DFT results

## Ba2CeTaO6 [C2/m, #12]
DFT-r2SCAN results
mass density: 7.20 g/cm3
energy relative to the most stable decomposition products: -49 meV/atom
cohesive energy of the solid: 6.69 eV per atom

## YH2BO4 [Fdd2, #43]
r²SCAN+rVV10 results
mean atomic volume: 8.3 Å^3/atom

## tantalum(IV) iodide [Cmc2_1, #36]
DFT-HSE06 results
calculated E_gap: 1.18 eV

## LiFe2SbO6 [Pnn2, #34]
r²SCAN+U results
maximum magnetic moment on an individual atom: 3.96 μ_B
saturation magnetic polarisation J_s: 0.00 T
energy of the lowest non-ferromagnetic order relative to the ferromagnetic state: -50 meV per magnetic atom

## HgB2S4 [I-4, #82]
r²SCAN+rVV10 results
mean atomic volume: 17.1 Å^3/atom

## tungsten(IV) fluoride [Fmmm, #69]
r²SCAN+U+rVV10 results
maximum magnetic moment on an individual atom: 0.87 μ_B
saturation magnetic polarisation J_s: 0.00 T
energy of the lowest non-ferromagnetic order relative to the ferromagnetic state: -63 meV per magnetic atom

## TlBiTe2 [P-3m1]
r²SCAN+rVV10 results
mean atomic volume: 34.9 Å^3/atom

## AlCrCl6 [R3, #146]
r²SCAN+U results
remark: the magnetic order is undecided
net magnetic moment μ: 0.38 μB per atom